According to r²SCAN, tetragonal Ba2SrIn in I-4 has a density of states within about 0.4 eV of the Fermi level of 1.167 states/eV per atom.
At the r²SCAN level, C substituting for O in HfSiO4 in I41/amd (1 in 24) shows a lattice constant a of 6.576 Å, a lattice constant c of 6.007 Å, a mean distance from the doped site to its nearest neighbour of 1.770 Å and a change in volume per atom of 1.317 %.
At the GGA-PBEsol level, a film with its surfaces parallel to the (010) planes of Mn2Ir (roughly 7 Å in thickness, outermost Ir sites occupied by Ru) (remark: doubtful) shows a mean distance to the nearest neighbour of 2.416 Å, a height between the outermost atoms of 5.816 Å and a distance from a replaced site to the nearest atom of the rest of the film of 2.429 Å.
At the MS1 level, tetragonal Ir8Pd(100) in I4/mmm (slab thickness = 8.1 Å) shows a work function of 4.90 eV.
At the LDA level, monoclinic Li4SnPbS4Se2 in Cm shows a calculated band gap of 1.27 eV.
According to GGA-PBEsol, Sc3Ga4Ge2 in P-62m has a volume of 17.5 Å³/atom.
According to r²SCAN+D3(BJ), monoclinic In8Te3Se4S in Pm has a lattice constant a of 7.107 Å, a lattice constant b of 4.122 Å and a lattice constant c of 17.33 Å.
At the GGA-PBEsol level, a Li-on-Ag substitution (10-fold site) in triclinic SrAg8Ga4 in P-1 (1 in every 16 substituted) shows a substitution energy of -0.46 eV.
At the r²SCAN level, monoclinic HfZr2Cr2N5 in C2/m (remark: without LO-TO splitting) shows a highest zone-center phonon of 638 cm-1.
At the HSE level, tetragonal HfAsP(100) in P4/nmm (slab thickness = 3.6 Å) shows an ionization potential of 5.40 eV.
At the LDA level, a neutral Hg vacancy in CdHg2S3 in C2 (24-atom cell, from the pure elements) (remark: doubtful: it includes the strain energy of another functional's geometry) shows a formation energy of 1.97 eV.
At the r²SCAN level, a neutral Cu-site vacancy (site 3 of 3) in orthorhombic CoNi3Cu4 in Cmm2 (32 atoms/cell) (remark: doubtful) shows a net spin moment of the cell of 14.14 μB.
According to r²SCAN, W substituting for Mo (site 2 of 4) in VMo7 in P4/mmm (1 in 28) has a density of states within about 0.4 eV of the Fermi level of 0.518 states/eV per atom.
At the r²SCAN level, tetragonal Ti3CN2 in P4/nmm shows a volume of 9.7 Å³/atom.
At the r²SCAN level, trigonal Fr2ThI6(10-10) in P-3m1 (slab thickness = 7.3 Å) shows a surface energy of 0.08 J/m2.
According to r²SCAN, F substituting for O (site 7 of 8) in Ca2Ru3O8 in P1 (1 in 16) has a substitution energy of -0.99 eV.